DFT results

formula  space group  system  functional  remark  result
isolated neutral H–Cd diatomic system  -  screened-to-unscreened ratio of the internuclear potential, for the lowest state found  scalar-relativistic r2SCAN  not checked against measurements  screening function (0.25 Å apart) 0.229; screening function (0.3 Å apart) 0.187; screening function (0.35 Å apart) 0.152; screening function (0.4 Å apart) 0.123; screening function (0.45 Å apart) 0.0990; screening function (0.5 Å apart) 0.0801
gaseous 2-C4F8⁻  -  doublet, anion of: (E)-octafluoro-2-butene  ωB97X-D3(BJ)  the ion is twisted about the double bond  lowest Hirshfeld spin population on one C atom 0.05; highest Hirshfeld spin population on one C atom 0.33
adsorbate-free Ru(0001)  -  Cl atom (in Cl4Mo; bonded to Mo, and to Ru of the surface; one of 2 alike) of the adsorbed product of the step MoCl5 → MoCl4* + Cl*, θ = 0.99 nm⁻²  PBEsol ΔSCF on r2SCAN+rVV10 geometries  not checked against measurements; the product may have lower forms  core-level Cl 2p3/2 binding-energy shift (relative to Cl bonded to H in gaseous HCl, after adding the adsorbate-free surface's work function) -3.60 eV
gaseous Ta(NtBu)H2  -  name: (tert-butylimido)dihydridotantalum  PBE0-D3(BJ)//ωB97X-D3(BJ)  not checked against measurements; a ground state's spin is unsure  adiabatic electron affinity 0.85 eV; anion vertical detachment energy 1.19 eV
amorphous Ga-Zn mixed oxide with a molar Ga-to-Zn ratio of 1:2  -  H atom (neighbours Zn at 1.64 Å (which has 4 O), Zn at 1.79 Å (4 O); nearest O at 2.46 and 2.68 Å) at interstitial H (charge -1; as H on metal; nearest metals Zn at 1.6 Å, Zn at 1.8 Å, Ga at 2.8 Å, Ga at 2.9 Å and Ga at 3.1 Å)  LAK on r2SCAN geometries  such values missed their lab check, which had only other elements; a learned potential made the glass; usually not the lowest form at this charge  quadrupole coupling C_Q of ²H 0.062 MHz; field-gradient asymmetry η 0.33
clean (110) surface of RuAl  -  Si atom (bonded to 4 O, and to Ru of the surface) of intact adsorbed Si(OEt)4, θ = 1.00 nm⁻²  RPBE ΔSCF on r2SCAN+rVV10 geometries  its lab check passed, but had no case like this; at best metastable, as a reacted form is lower  core-level Si 2p3/2 binding energy (from the Fermi level, calibrated to one measured line) 101.23 eV
periclase (MgO)  -  B_Mg, off-centre B configuration, q = +1, n_def = 1 × 10^20 cm^-3, phonon–electron scattering omitted  PBEsol (partly with r2SCAN force constants) + T-matrix and Boltzmann transport  the same calculation in r2SCAN missed its lab check on dopants that give free carriers; the defect's scattering is probably a little low  mean phonon-defect scattering rate (2 THz) 1.1 ns⁻¹; mean phonon-defect scattering rate (3 THz) 5.1 ns⁻¹; mean phonon-defect scattering rate (4 THz) 14 ns⁻¹; mean phonon-defect scattering rate (6 THz) 140 ns⁻¹; mean phonon-defect scattering rate (8 THz) 140 ns⁻¹; mean phonon-defect scattering rate (12 THz) 220 ns⁻¹
2L WS2 (3R, AbA/BcB)  -  under +2% biaxial strain, stacking listed bottom to top, anions in uppercase  r2SCAN+rVV10  not checked against measurements  valence band maximum relative to the vacuum above (at Γ) -5.428 eV; share of the valence band maximum on layer 1 from the bottom 46 %; share of the valence band maximum on layer 2 from the bottom 54 %; conduction band minimum relative to the vacuum above (at K) -4.412 eV; share of the conduction band minimum on layer 1 from the bottom 100 %; share of the conduction band minimum on layer 2 from the bottom 0.00 %
Hf in place of one Ru atom 0.2 Å below the Ru/Si-terminated CsCl-type RuSi(110) surface  -  -  rev-vdW-DF2  -  height of Hf above the clean surface's top atoms 0.15 Å; displacement of Hf from the lattice site 0.32 Å; distance from Hf to the nearest Si 2.73 Å; distance from Hf to the nearest Ru 2.92 Å; Bader charge of Hf 1.36 e; largest displacement of a host atom 0.33 Å
gaseous OsO2F  -  name: fluorodioxoosmium  CCSD(T)//ωB97X-D3(BJ)  not checked against measurements  vertical ionization energy 10.32 eV; adiabatic ionization energy 10.11 eV; vertical electron affinity 2.27 eV; adiabatic electron affinity 2.60 eV; anion vertical detachment energy 2.81 eV
free-standing 2H-phase MoTe2 monolayer with one Te atom replaced by NO  -  -  rev-vdW-DF2  a lower bound, as the guest's own compounds aren't counted; not checked against measurements  formation energy when neutral (Mo-rich, with N from N2 gas and O from O2 gas) -0.40 eV; formation energy when neutral (Te-rich, with N from N2 gas and O from O2 gas) -0.14 eV
gaseous As(CF3)2  -  name: bis(trifluoromethyl)arsenic  ωB97M-V//ωB97X-D3(BJ)  -  change in the cation's energy on relaxing from the neutral's geometry (the cation is rearranged) -1.21 eV; change in the anion's energy on relaxing from the neutral's geometry -0.20 eV
ZrI4 adsorbed on Si-terminated ZrSi2(021) (axes c < a < b)  -  -  detailed balance with unit sticking on r2SCAN+rVV10//rev-vdW-DF2  the same calculation in rev-vdW-DF2 missed its lab check on binding energies; some starts fell apart, so it may be short-lived  log10 of the desorption rate constant in s⁻¹ (200 °C) -6.6; log10 of the desorption rate constant in s⁻¹ (300 °C) -2.4; log10 of the desorption rate constant in s⁻¹ (400 °C) 0.4
[CuF(OH)(H2O)3] in aqueous solution  -  square pyramidal, doublet  B3LYP-D4/C-PCM with no outer waters  -  highest harmonic wavenumber 3840 cm-1
alpha-Ge  -  Se_Ge, neutral charge state  r2SCAN meta-GGA  rough, as its electronic state depends on the k-points; sensitive to a small gap between the defect's levels  stretching force constant between Se and Ge (the nearest Ge) 2.6 eV/Å²; stretching force constant between Se and Ge (the 2nd to 4th nearest Ge) 2.0 eV/Å²
α-quartz SiO2  P3221, #154  Hf_Si–Va_Si, charge 0, atom: Hf with 6 O at 1.89 to 2.77 Å, part of the defect  PBEsol ΔSCF on r2SCAN geometries  such values missed their lab check, which had only other elements; the frozen core may make Hf's shifts 10 to 20% too large  core-level Hf 4f binding-energy shift (relative to Hf on Si's site at charge 0) 0.38 eV
one Sn atom on free-standing monolayer GaSe with one Se vacancy in the upper face  -  -  HSE06+rVV10 on r2SCAN+rVV10 geometries  the same calculation in r2SCAN+rVV10 missed its lab check; may not be converged  binding energy (at its deepest site, against the free atom, positive if bound) 3.43 eV; energy relative to the free atom (at the transition state for passing through) -0.70 eV; energy relative to an adatom on the pristine sheet (at its deepest site) -2.59 eV; energy relative to an adatom on the pristine sheet (at the transition state for passing through) 0.14 eV
Cl2 adsorbed on bare Ir(111)  -  coverage 0.98 per nm², reacted: split into 2 × Cl (on Ir), 1 Cl-Cl bond opened  RPBE  -  shortest bond from adsorbate Cl to surface Ir 2.52 Å
gaseous RuOBr2  -  name: dibromooxoruthenium  PBE0-D3(BJ)//ωB97X-D3(BJ)  not checked against measurements; a ground state's spin is unsure  vertical ionization energy 9.40 eV; adiabatic ionization energy 9.34 eV; vertical electron affinity 2.73 eV; adiabatic electron affinity 3.00 eV
Ta(CH3O)_ads → Ta_ads + CH3O_ads step on the Si-terminated TaSi2(10-12) surface  -  -  harmonic transition-state theory on rev-vdW-DF2  this method missed its lab check on barriers; the saddle has no imaginary mode on a rigid slab; the barrier may be too low, as DFT didn't follow the whole path  log10 of the forward rate constant in s⁻¹ (200 °C) -7.7; log10 of the forward rate constant in s⁻¹ (300 °C) -4.4; log10 of the forward rate constant in s⁻¹ (400 °C) -2.0; log10 of the backward rate constant in s⁻¹ (300 °C, per site at unit coverages) 6.1
gaseous SnH2Cl2  -  name: dichlorodihydridotin  r2SCAN-D4//ωB97X-D3(BJ)  not checked against measurements  vertical ionization energy 10.71 eV; adiabatic ionization energy 10.44 eV; adiabatic electron affinity 1.52 eV; anion vertical detachment energy 3.08 eV
reaction 13 AlH(CH3)2(g) + TiF4(g) → Al3Ti(s) + 6 Al(CH3)3(g) + 4 Al(CH3)2F(g) + 13/2 H2(g)  -  -  RPBE//rev-vdW-DF2  this method missed its lab check, putting depositions too far uphill  electronic reaction energy -6.70 eV; reaction free energy with each gas at 1 bar (200 °C) -6.67 eV; reaction free energy with each gas at 1 bar (300 °C) -6.73 eV; reaction free energy with each gas at 1 bar (400 °C) -6.79 eV
Si3N4/GaN (polar faces)  -  Si atom (bonded to 2 N at 1.80 to 1.98 Å and 1 Si at 2.34 Å; 1.4 Å from the defect's centre; 4.2 Å into the amorphous Si3N4 from the interface at the Ga face (0001) of GaN) at an N vacancy (charge -1; 5.1 Å into the amorphous Si3N4 from the interface at the Ga face (0001) of GaN) in a stack  r2SCAN ΔSCF on HSE06 geometries  atoms' shifts narrowly missed their lab check; one small model of the interface; includes a wider rearrangement of the stack; the frozen core made Si's shifts 12% too large in test molecules; not converged with the cell's size  core-level Si 2p binding-energy shift (relative to the same atom without the defect) -3.05 eV
amorphous HfO2 with 6.7×10¹⁴ OH/cm²  -  reaction O-H* + Ti(NMe2)4 → O-Ti(NMe2)3* + HNMe2 (Ti(NMe2)4 = tetrakis(dimethylamido)titanium), in-plane cell area 1.19 nm², pressure of the gas 10 Pa  transition-state theory on optB88-vdW//r2SCAN+rVV10  not checked against measurements; one patch of a glass that a learned potential made; other bonds change too  Arrhenius activation energy of desorption of the gaseous product (250 °C) 0.69 eV; log10 of the rate constant of desorption of the gaseous product in s⁻¹ (250 °C) 12.7